Calculated properties

diffusion of the Si self-interstitial along the coincidence interface of Si-terminated NiSi2(111) with Ti-terminated TiN(111), 7:12 lattice match, 10.9° rotation, strains of -2.8% and -2.8% in TiN; RPBE (remark: the same calculation in r2SCAN missed its lab check; an idealized interface; the defect's lowest form includes an antisite, and might come apart); segregation energy from the same defect in bulk NiSi2 (negative if bound): -2.87 eV